DFT results

Formula	Space group	System	Method	Remark	Result
intermetallic RhAl	Pm-3m, No. 221	suspended 1.2 nm diameter [110]-oriented nanowire, wire stoichiometry Al18Rh18, 36 atoms in the 1D unit cell	PBEsol on rescaled r²SCAN geometries	a slightly lower magnetic state may exist	N(E_F) 0.710 states/(eV atom)
charge-compensated Al/Sc co-doped polar orthorhombic HfO2 (Pca2_1) with Al on 6.25% and Sc on 6.25% of cation sites and vacancies on 3.12% of O sites	-	fully relaxed, single Hf28Al2Sc2O62 SQS	HSE06	not checked against measurements; the polar phase is strongly distorted	unit-cell parameter a 5.208 Å; unit-cell edge b 5.036 Å; lattice constant c 5.055 Å
α-cristobalite SiO2(101) with 4.9 single silanols per nm²	-	etch step (*O)3SiBr + HF(g) + H2O(g) → (*O)2SiBrF + *OH + H2O(g) (HF breaking the Si-O back bond, with H2O as the proton's relay), 1.63 nm² cell	HSE06-D3(BJ)//r²SCAN+rVV10 with a CCSD(T) cluster correction	r2SCAN+rVV10 missed its lab check on barriers; a better way to the gas may need less	maximum energy increase from any state to any later state along the reaction path, counting desorption 1.92 eV
loss of one H atom from adsorbed BH3 to the Mo(110) surface, leaving BH2* and H*, at a boron precoverage of 23.2 atoms per nm²	-	slab area 1.12 × 10⁻¹⁴ cm² per cell	harmonic transition-state theory on r²SCAN+rVV10//rev-vdW-DF2	the same calculation in rev-vdW-DF2 missed its lab check on clean surfaces' barriers	log10 of the forward rate constant in s⁻¹ at 200 °C 12.3; log10 of the forward rate constant in s⁻¹ at 300 °C 12.5; log10 of the forward rate constant in s⁻¹ at 400 °C 12.6; log10 of the fraction of gas-phase collisions with the surface that lead to reaction at 300 °C 0.0